Calculated properties

the gas-phase dissociation MoMeCl5 → MoMeCl4 + Cl was studied in CCSD(T)//ωB97X-D3(BJ) (remark: not checked against measurements; some of this molecule's thresholds have a large triples correction), where its 0 K bond dissociation energy equals 1.36 eV.

Within a mean-field microkinetic model on r2SCAN+rVV10//rev-vdW-DF2 (worse than guessing on published processes), Rh grown on Rh(211) by thermal MeCpRh(CHD)/O₂/H₂ ALD (doses: 10 Pa for 2 s then 100 Pa for 10 s then 100 Pa for 10 s, with 5 s purges, chd: 1,3-cyclohexadiene) (remark: this model missed its lab check; every site acts as a step edge in the model; the precursor already loosens a ligand as it lands; the model has no sink for the precursor's carbon, so any that stays limits growth; the slab's lower magnetic state isn't used; self-limited growth, with solid C favoured) is found to have a net growth per cycle (GPC) of Rh at 100 °C of 0.28 atoms/nm².

Within LAK on r2SCAN geometries, an O atom (bonded to 4 In; 3.07 Å from the defect) at interstitial H (charge -1; as H on metal; nearest metals In at 2.0 Å, In at 2.0 Å, Ga at 3.0 Å, Ga at 3.2 Å and In at 3.5 Å) in amorphous In-Ga mixed oxide with a molar In-to-Ga ratio of 2:1 (remark: such values missed their lab check; a learned potential made the glass; usually not the lowest form at this charge; includes a lasting rearrangement of the glass) is found to have a nuclear quadrupole coupling constant C_Q of ¹⁷O of 1.92 MHz.

TiSi₂ (Cmcm) (C49 phase (a < c < b setting), uniaxial tensile stress along [010], all other stress components relaxed) was studied in r2SCAN meta-GGA, where its ε_trans (⊥ load, ⊥ [100]) at ε_axial = +1% equals -0.1 %, its ε_trans (⊥ load, ⊥ [100]) at ε_axial = +2.5% equals -0.3 %, its ε_trans (⊥ load, ⊥ [100]) at ε_axial = +5% equals -0.6 %, its ε_trans (⊥ load, ⊥ [100]) at ε_axial = +7.5% equals -0.8 %, its ε_trans (⊥ load, ⊥ [100]) at ε_axial = +10% equals -1.1 % and its ε_trans (⊥ load, ⊥ [100]) at ε_axial = +12.5% equals -1.4 %.

Interstitial C next to interstitial O in 4H-SiC (P63mc) (net spin 1 μB at charge +1 and 0 μB at charge 0) was studied in HSE06 hybrid DFT (remark: such barriers missed their lab check, and real ones can be far lower), where its Marcus barrier height for hole trapping at the defect with charge 0 equals 0.54 eV.

Within LAK on r2SCAN geometries, an H atom (neighbours Ga at 1.65 Å (which has 5 O), Ga at 1.87 Å (5 O); nearest O at 2.40 and 2.52 Å) at interstitial H (charge -1; as H on metal; nearest metals Ga at 1.7 Å, Ga at 1.9 Å, In at 3.3 Å, Ga at 3.4 Å and Ga at 3.4 Å) in amorphous In-Ga oxide (In:Ga = 1:2) (remark: such values missed their lab check, which had only other elements; a learned potential made the glass; usually not the lowest form at this charge) is found to have a ²H C_Q of 0.063 MHz and a η (EFG) of 0.40.

Ni at the Al Σ3 (112)[1-10] symmetric tilt GB (fcc) (Al substitutional site, 0.5 Å off the boundary plane, 1 solute/0.78 nm²) was studied in r2SCAN meta-GGA (remark: this method missed its lab check; may depend on the cell's size), where its E_seg vs. substitutional solute in bulk Al (E_seg < 0: segregation favored) equals -0.05 eV.

Within HSE06 on r2SCAN+rVV10 geometries, an isolated slab with 8 metal-atom layers built from bulk ferroelectric Pca21 ZrO₂ in the (110) orientation (polar c axis, 1 × (3 O → 2 N) per 37 Å² cell on each surface) (remark: not checked against measurements) is found to have a ΔIP vs. bare film (bulk VBM reference, mean of both surfaces) of -0.61 eV.